Ge3C in P63mc, +1.5% biaxial strain in the (0001) plane by DFT-PBE => density of states within about 0.2 eV of the Fermi level 0.147 states/eV per atom, energy relative to the unstrained cell 3.809 meV/atom, mean in-plane stress, positive in tension 2.514 GPa
Fe<sub>2</sub>RhCo in P4/mmm, +3.38% [100]/[001] shear strain by DFT-PBE => density of states within about 0.2 eV of the Fermi level 0.807 states/eV per atom, mean Fermi velocity 2.932 10⁵ m/s, spin polarisation near the Fermi level -65.77 %, largest spin moment on one atom 2.952 μB